Computed values

Calculations on WCo3AlCu (space group I4/mmm) with r2SCAN (remark: doubtful: the cells may be in different spin or electronic states, so their differences needn't come from the stated change) yield a formation energy referenced to the P4/mmm phases of WCo3Al2 and WCo3Cu2 of 27.28 meV/atom.